Task: estimate the r²SCAN result for La2ZrTiSiGe [P222] (2 + 2 superlattice).
Answer: formation energy -0.67 eV per atom

Task: estimate the BEEF-vdW result for La2Y2PTeSe2 [Pm, No. 6] (1 + 1 superlattice).
Answer: density of states within about 0.4 eV of the Fermi level 0.494 states/eV per atom

Q: What does MACE-MPA-0 (machine-learned potential) give for Co3Al [Fm-3m, No. 225]?
A: The formation energy is -0.21 eV per atom.

Task: estimate the PET-OMAD-S (machine-learned potential) result for TiHfCN [C2/m, No. 12].
Answer: volume 10.7 Å³ per atom

Task: estimate the rVV10 result for HfVSe2S2 [P3m1, No. 156] (4 + 4 superlattice).
Answer: volume 21.8 Å³ per atom

Task: estimate the mTASK result for LaRhPdBiAs [P4/nmm].
Answer: calculated band gap 0.00 eV

Q: What does MACE-MPA-0 (machine-learned potential) give for TlRbLi2Se2 [P4mm, No. 99]?
A: The bulk modulus is 20 GPa.

Task: estimate the PBEsol result for TlSnBi [P3m1].
Answer: volume 28.8 Å³ per atom

Task: estimate the r²SCAN result for Au2In2Bi [P3m1, No. 156].
Answer: formation energy -0.04 eV per atom

Task: estimate the PBEsol result for NbMoWAl [P4/mmm, No. 123] (1 + 1 superlattice).
Answer: formation energy 0.01 eV per atom

Q: What does PBEsol give for NbMoRu2Co2 [P-3m1] (2 + 2 superlattice)?
A: The calculated band gap is 0.00 eV.

Task: estimate the LDA result for BaSrZn2Si2 [P4mm, No. 99].
Answer: density of states within about 0.4 eV of the Fermi level 0.205 states/eV per atom